Simulation summary

When Ba₂MgPd₄In₃ (P-4m2) is calculated with r2SCAN, the ρλ product along the least favorable axis is 23.8 ×10⁻¹⁶ Ω m². We ran r2SCAN on Zr4Co3 (C2/m) and found that its ρλ product along the least favorable axis is 32.1 ×10⁻¹⁶ Ω m².